Computed values

At the r²SCAN level, the (100) tetragonal Zr4NiGa surface [I422] (10.0 Å film) shows a surface energy of 1.97 J/m². According to r²SCAN, a neutral Cu interstitial in rhombohedral Ga6AlPAs6 [R3m] (42-atom cell) has a largest shift of a host atom of 0.162 Å. According to HSE03, hexagonal Y7Pt3 [P63mc] has a density of states within about 0.4 eV of the Fermi level of 1.232 states/eV per atom. At the PET-OMAD-S+D3(BJ) (machine-learned potential) level, Ge replacing Sb in orthorhombic InAl3P2Sb2 [Cmm2] (1 in 8) shows a substitution energy of 0.48 eV. At the HSE06 level, Pb replacing In (site 2 of 4) in triclinic In4Ga3P3Sb4 [P1] (1 in 8) shows a calculated gap between filled and empty levels of 0.000 eV. According to BLYP, a neutral O vacancy (next to 2 Pt and 1 Sn) in SnPtO4 [P2/m] (24-atom cell, from the pure elements) (remark: doubtful: it includes the strain energy of another functional's geometry) has a defect formation energy of 2.38 eV. According to HSE06, the (010) monoclinic Cd3S2Se surface [Cc] (7.3 Å film) has a surface energy of 0.32 J/m². At the r²SCAN level, Zn substituting for Ga (5-fold site) in La2Cu4Ga3Sn [C222] (1 in 9) shows a density of states within about 0.4 eV of the Fermi level of 0.501 states/eV per atom. According to optB88-vdW, tetragonal Rb4Mg4Bi3As [I4mm] (remark: doubtful: it includes the strain energy of another functional's geometry) has an energy of formation of -0.65 eV per atom. At the rMS-RPBEl level, Fe2SiGe [P4/mmm] shows a volume of 11.0 Å³ per atom. According to r2SCAN+D3(BJ)-ATM+SOC, the (10-10) hexagonal La2PtAs2 surface [P63/mmc] (3.8 Å film) (remark: doubtful: it includes the strain energy of another functional's geometry) has a surface energy of 1.31 J/m². According to PBEsol, orthorhombic Cr2Co3Ni3S8 [F222] has an energy of formation of -0.57 eV per atom. According to r2SCAN-L, In replacing Zn in tetragonal PdCuZnAl [P4mm] (1 in 8) has a density of states within about 0.4 eV of the Fermi level of 0.277 states/eV per atom. According to r²SCAN, the neutral vanadium vacancy in hexagonal Zr2V3Pt [P63/mmc] (36-atom cell) has a density of states within about 0.4 eV of the Fermi level of 0.967 states/eV per atom. At the r²SCAN level, a neutral Ba-on-In antisite in BaInO3 [Pm-3m] (35-atom cell) shows a mean outward shift of the defect site's first shell of neighbours of 0.018 Å and a largest shift of a host atom of 0.094 Å. According to r²SCAN, Y2Pd2Cu3 [C2/m] has a lattice constant a of 9.594 Å, a lattice constant b of 4.281 Å, a lattice constant c of 6.390 Å, a density of 7.855 g/cm³, a mean distance to the nearest neighbour of 2.648 Å and a β of the conventional cell of 110.5 °. At the BEEF-vdW level, a neutral Fe vacancy in Ta3Fe [Pm-3n] (32-atom cell) shows a density of states within about 0.4 eV of the Fermi level of 0.839 states/eV per atom. According to PBEsol, monoclinic Mg2Pd3Pb [C2/m] has an elastic Debye temperature of 234.4 K. According to LDA, Pd replacing W in hexagonal WRh3 [P63/mmc] (1 in 6) has a density of states within about 0.4 eV of the Fermi level of 0.913 states/eV per atom. According to r2SCAN+rVV10, the (100) tetragonal Co4Ni5 surface [I4/mmm] (14.7 Å film) has a net moment of 1.23 μB per atom. According to PET-MAD-S 1.6 (machine-learned potential), orthorhombic FrNa2Bi [Pmmn] has a shear modulus (Hill average) of 7.85 GPa, a Young's modulus (Hill average) of 19.10 GPa, a Poisson's ratio (Hill average) of 0.216, a longitudinal speed of sound in a polycrystal of 2.126 km/s, a transverse speed of sound in a polycrystal of 1.280 km/s and an elastic Debye temperature of 121.8 K. At the r²SCAN level, Al replacing Ga in cubic Ba2GaSn6 [Fm-3m] (1 in 4) shows a lattice constant a of 10.36 Å, a mean distance from the doped site to its 6 nearest neighbours of 2.950 Å and a change in volume per atom of -1.239 %. According to HSE06, a neutral Ba vacancy (13-fold site) in Ba4Ni [Fdd2] (30-atom cell, Ni-rich) (remark: doubtful: it includes the strain energy of another functional's geometry) has a defect formation energy of 1.25 eV. At the SCAN+rVV10 level, the (010) monoclinic KAuCdS2 surface [P2/c] (10.7 Å film) (remark: doubtful: it includes the strain energy of another functional's geometry) shows a surface energy of 0.57 J/m². According to r²SCAN, a film, in (110) orientation, of TiVCoAl (about 8 Å thick, with Zn for the outermost Al) (remark: doubtful) has a net moment of 0.38 μB per atom. At the PBEsol level, the (111) cubic Cu3Sn surface [Pm-3m] (4.4 Å film) shows a calculated band gap of 0.00 eV. In experiments on bulk Cu3Sn (phase not stated), the band gap is 0 eV (a metal, no gap). At the PBEsol+DMFT level, the (010) orthorhombic LaYCo2 surface [Amm2] (8.0 Å film) shows a largest lasting moment of a d shell in the paramagnet of 0.439 μB, a largest instantaneous moment of a d shell of 1.519 μB and a mass enhancement of the quasiparticles of 1.520. According to r2SCANh, Au replacing Pt (site 2 of 5) in rhombohedral Ti5Pt5Ge3Si2 [R3m] (6.67% Au) (remark: doubtful) has a net spin moment of the cell of 1 μB and a largest spin moment on one atom of 0.277 μB. According to HSE12s, the (010) monoclinic HfNb2MoC4 surface [C2/m] (7.9 Å film) has a work function of 3.66 eV. According to r2SCAN+rVV10, a 2D sheet of trigonal SnZnSSe [P3m1] (1 layer) has an energy of formation of -0.52 eV per atom. At the PBEsol+SOC level, orthorhombic UBN [Cmcm] (remark: doubtful: it includes the strain energy of another functional's geometry) shows an energy of formation of -1.18 eV per atom. According to r²SCAN, a neutral Hf antisite on the Mo site in cubic Hf2MoPd [Fm-3m] (32-atom cell) has a density of states within about 0.4 eV of the Fermi level of 0.590 states/eV per atom.